DFT results

EAM (force field) predicts that PdNi₃ (Cmmm) has a Voigt–Reuss–Hill shear modulus of 62.02 GPa, a Young's modulus E in the Hill approximation of 164.3 GPa, a polycrystalline Poisson's ratio ν (Hill average) of 0.325, a polycrystalline longitudinal elastic wave velocity vl of 4.958 km/s, a transverse sound velocity vt of the polycrystalline aggregate of 2.525 km/s and a Debye temperature derived from elastic moduli of 367.4 K.
r²SCAN gives Na₂MgSiO₄ (C222₁) (in the Na₂CdSiO₄ lattice) a hole effective mass (harmonic mean over directions) of 3.219 m_e.
Experimentally, C (Fd-3m) has a band gap of 5.48 eV (diamond, CVD). HSE06 predicts that diamond (C) has a calculated band gap Eg of 5.9 eV.
LDA gives W3MoS8 (Pmm2) (remark: doubtful) a me* of 0.60 m_e.
GGA-PBEsol predicts that TiTa₄VC₄ (C2/m) (biaxially strained by +1% in the (001) plane) has an atomic volume of 12 Å3/atom.
GGA-PBE predicts that Hf₂Mo₂C₃ (R3m) (biaxially strained by +3% in the (112̄0) plane) has a mean density of states in a window of roughly ±0.2 eV centred on EF of 0.616 states/eV per atom, an E(ε) − E(0) of 27.86 meV/atom and a ⟨σ∥⟩ (tension positive) of 11.29 GPa.
GGA-PBEsol gives In₅P₂As₂Sb (Imm2) (remark: doubtful) a Debye temperature derived from elastic moduli of 239.4 K.
GGA-PBE predicts that LuY₂O₄Cl (P4/mmm) (at p = 6 GPa) (remark: doubtful) has a hole effective mass (harmonic mean over directions) of 1.133 m_e.
r²SCAN predicts that Pb₃HfNb₂O₉ (Cmmm) (biaxially strained by +1% in the (001) plane) has a lattice parameter along the a axis of 5.837 angstrom, a lattice parameter b of 17.45 angstrom, a lattice parameter c of 4.052 angstrom, a theoretical density of 9.089 g/cc, an average distance from each atom to its closest neighbor of 2.204 angstrom and a minimum first-shell distance around Nb of 2.022 angstrom.
SevenNet-0 (machine-learned potential) gives Mn3Co2Al3 (P-6m2) a bulk modulus K of 104 GPa.
PET-MAD-S 1.6 (machine-learned potential) gives Li₂Sr₂PAs (Pmm2) a ΔHf of -1.1 eV/atom.
PW91 predicts that an ultrathin sheet of CdZnF₄ (εxx = +3.6%, other strain components zero, x ∥ shortest lattice vector) has a calculated band gap Eg of 4.0 eV.